r2SCAN+D3(BJ) predicts that In incorporated on the Cd sublattice (InCd) in CdO4SnZn2 (space group #6) (site fraction 1/4) has a unit cell dimension a of 4.804 Å, a unit cell dimension b of 3.333 Å, a unit-cell parameter c of 7.211 Å, a doped-site bond distance d_avg, averaged over the 4 nearest neighbours of 2.198 Å and a lattice volume change on a per-atom basis of -0.810 %.
BEEF-vdW predicts that the (100) surface of LaZr2Ir2 (space group I4/mmm) (9.0 Å film) has a density of states within about 0.2 eV of the Fermi energy of 1.250 states/eV per atom.
HSE06+D3(BJ) gives GaIn3SSe2Te (space group #6) a CBM effective mass of 0.16 mₑ.
LDA gives S incorporated on the O sublattice (SO) (4-fold site) in BaO8P2Si (space group #12) (site fraction 1/24) a calculated largest spacing between adjacent energy levels near the Fermi level of 4.860 eV and a calculated energy gap between occupied and unoccupied states of 4.860 eV.
r²SCAN predicts that C4Ta3Ti (11-20) (space group #166) (film 7.8 angstroms in thickness) has a work function φ of 3.89 eV.
HSE gives a neutral F monovacancy (VF) (site 3 of 3) in F6GeTe2Zn3 (space group #5) (36-site supercell) a calculated largest spacing between adjacent energy levels near the Fermi level of 1.756 eV, a calculated energy gap between occupied and unoccupied states of 1.756 eV, a net spin magnetisation per cell of 1 μB and a maximum local spin moment of 0.182 μB.
r²SCAN gives BGa4P5 (11-20) (space group #160) (film 3.7 angstroms in thickness) a calculated band-gap energy of 1.98 eV.
HSEsol gives BiCu4Sn3 (space group #25) a density of states within about 0.4 eV of the Fermi energy of 0.306 states/eV per atom.
r²SCAN gives the (11-20) surface of Cd2HgS3 (space group P3m1) (4.1 Å film) a mean distance to the closest neighbouring atom of 2.465 Å, a separation of the film's two opposite outermost atomic planes of 2.504 Å and a shortest interatomic distance d_min of 2.457 Å.
HSE predicts that Ag8Y3 (001) (space group #12) (film 10.9 angstroms in thickness) has a calculated band-gap energy of 0.00 eV.
r²SCAN predicts that the (101) surface of Zr4AgZn (space group P4/mmm) (9.4 Å film) has a work function φ of 3.23 eV.
GGA-PBEsol gives CoPd (space group #51) a DOS spin polarization near EF of -74.24 %.
LAK predicts that Al2BaGe2La (space group #164) has a density of states within about 0.4 eV of the Fermi energy of 0.400 states/eV per atom.
SevenNet-0 (machine-learned potential) predicts that the (100) surface of BaCoSi2 (space group Pmmn) (7.7 Å film) has a surface energy σ of 0.70 J m⁻².
PBEsol+DMFT gives SrLaNiO4 (space group Cmcm) a largest long-lived d-shell local moment in the paramagnetic state of 0.535 μB and a highest instantaneous on-site magnetic moment of the d electrons of 1.347 μB.
r²SCAN predicts that a neutral Nb monovacancy (VNb) (site 7 of 7) in Nb13Rh3 (space group #38) (32-site supercell) has a density of states within about 0.4 eV of the Fermi energy of 0.860 states/eV per atom.